CaEuCdSb2 in Cmc21 by r²SCAN+rVV10 => density 5.95 g/cm³, energy above competing phases 14 meV/atom, cohesive energy 3.27 eV/atom
tetragonal YOF in P4/nmm, No. 129, (101) surface plane by DFT (r2SCAN) => surface energy 0.82 J/m²